Simulation summary

When ordered ZnGa0.5Al0.5 (C2/m, No. 12) is calculated with r²SCAN, the D(E) averaged from about 0.2 eV below to about 0.2 eV above EF is 0.288 states/eV per atom and the mean magnitude of the group velocity on the Fermi surface is 14.19 10⁵ m/s.

When Ba2ScO3 (Immm, No. 71) (+0.75% uniaxial strain along [001]) is calculated with HSE (remark: without LO-TO splitting), the highest-frequency Γ mode without LO–TO splitting is 455 cm-1.